H2NiO2 (P-3m1), sheet, 3 layers by DFT-LDA → ionization energy 2.18 eV
ordered Hf0.5Ti0.5O2 (P2_1/m), neutral Ti vacancy (V_Ti), 24 atoms/cell by GGA-PBEsol → mean outward shift of the defect site's first shell of neighbours 0.199 Å, largest shift of a host atom 1.154 Å
GeSb4Te4 (P-3m1) by GGA-PBE → lattice constant a 4.330 Å, lattice constant c 17.58 Å
RhLi4H4 (I4/m), (001) facet, film thickness 4.0 Å by revPBE (remark: doubtful: it includes the strain energy of another functional's geometry) → surface energy 0.62 J/m2
rock-salt thallium(I) bromide, (110) facet, film thickness 13.9 Å by GGA-PBEsol → electron affinity 2.96 eV
ordered Ge1.5Si1.5N4 (Imm2), In incorporated on the Ge sublattice (In_Ge) (4-fold site), 1 in every 6 substituted by DFT-LDA → substitution energy 2.94 eV
NbTiHfN3 (C2), As incorporated on the N sublattice (As_N) (site 2 of 3), 1 in every 15 substituted by GGA-PBEsol → lattice constant a 5.449 Å, lattice constant b 9.398 Å, lattice constant c 3.151 Å, mean distance from the doped site to its 6 nearest neighbours 2.445 Å, change in volume per atom 4.684 %
ordered Ga0.2Al0.8As (Cm), (010) facet, film thickness 4.0 Å by HSE06@PBE → ionization energy 6.01 eV
Co2Zr (Fd-3m), Hf incorporated on the Zr sublattice (Hf_Zr), 12.5% Hf doping by GGA-PBEsol → lattice constant a 6.793 Å, mean distance from the doped site to its 16 nearest neighbours 2.840 Å, change in volume per atom -0.229 %
BaSeS3 (P2_1/m), (001) facet, film thickness 13.6 Å by PBE+D3(BJ) → ionization energy 4.63 eV
ordered Mg0.5Cd0.25Zn0.25O (P3m1) by GGA-PBEsol → bulk modulus 118 GPa
ordered In0.25Al0.625Ga0.125 (Fmmm) by GGA-PBE → energy of formation 0.12 eV/atom
β-indium monoselenide by PBEsol+D3 (remark: doubtful: the gap is so narrow that the bands may be inverted) → mean electron mass 0.06 m_e; vs expt.: InSe (phase not stated): electron mass 0.143 m_e
SnTaS2Se2 (P2/m), nanosheet, 1-layer by PBE+D3(BJ) → work function 5.32 eV
NaH (Fm-3m), Li substituting for Na, 1 in 16 by GGA-PBEsol → calculated widest gap near the Fermi level 3.492 eV, calculated gap between filled and empty levels 3.492 eV
GeSiO4 (P21), (001) surface, 7.0 Å film by HSE06@PBE → electron affinity 4.82 eV
Zn3CdPt3Li (P-4m2), neutral Zn vacancy (V_Zn) (next to 4 Cd, 4 Pt and 4 Zn), 32 atoms/cell by DFT-LDA → density of states within about 0.4 eV of the Fermi level 0.341 states/eV per atom
Al3Pt2 (P-3m1), neutral Pt-on-Al antisite defect (Pt_Al) (11-fold site), biaxial ε_∥ = -0.8% on (0001), 45 atoms/cell by RPBE → density of states within about 0.4 eV of the Fermi level 0.221 states/eV per atom
TaNbO5 (P21/m), (010) surface, 9.6 Å film by PET-OMAD-S (machine-learned potential) → surface energy 0.81 J/m2
NbP (niobium phosphide) (I4_1md), neutral P-on-Nb antisite defect (P_Nb), 36 atoms/cell by GGA-PBEsol → mean outward shift of the defect site's first shell of neighbours 0.001 Å, largest shift of a host atom 0.077 Å
ZnPdZr2 (P4/mmm) by revPBE → calculated band gap 0.00 eV
corundum-type rhodium(III) oxide, (0001) facet, film thickness 4.7 Å by HSE → calculated band gap 0.00 eV; vs expt.: bulk Rh2O3 (I, R-3c): band gap 1.4 eV
ordered Ta0.5Nb0.5Al3 (C2/m), (010) facet, film thickness 9.6 Å by rev-vdW-DF2 → work function 4.66 eV
wurtzite magnesium oxide, neutral O self-interstitial (O_i), 48 atoms/cell by r²SCAN → largest shift of a host atom 0.751 Å